DFT results

According to PBEsol, the (10$\bar{1}$0) face of Zr$_3$CN$_2$ (P$\bar{3}$m1) (film thickness 8.5 Å) has a surface energy of 2.94 J/m^2.
At the PBEsol level, the (11$\bar{2}$0) face of WSiC$_2$ (R3m) (film thickness 4.6 Å) shows a surface energy of 2.16 J/m^2.
According to PET-OMAD-S (machine-learned potential), the (010) surface of Sc3AlN4 (C2/m) (7.7 Å film) has a surface energy of 2.83 J/m^2.
According to PET-MAD-S 1.6 (machine-learned potential), the (11-20) surface of 1H-CaAlSi (P-6m2) (10.5 Å film) has a surface energy of 1.11 J/m^2.
According to revPBE, the (10$\bar{1}$0) face of NiCu$_2$Al$_3$ (P$\bar{3}$m1) (film thickness 10.7 Å) (remark: doubtful: it includes the strain energy of another functional's geometry) has a surface energy of 1.15 J/m^2.
According to revPBE+D3(BJ), the (110) face of Rb$_2$ClI (P4/mmm) (film thickness 8.8 Å) has a surface energy of 0.32 J/m^2.
At the PBEsol level, the (100) face of D0a TaNi$_3$ (film thickness 6.4 Å) (remark: doubtful: it includes the strain energy of another functional's geometry) shows a surface energy of 2.78 J/m^2.
According to PBE+D3(BJ), the (10$\bar{1}$0) face of wurtzite ZnTe (P6$_3$mc) (film thickness 11.1 Å) (remark: doubtful: it includes the strain energy of another functional's geometry) has a surface energy of 0.46 J/m^2. Experiment gives ZnTe (F-43m) a surface energy of 0.56 J/m² ((110) face, fracture energy, fracture experiments).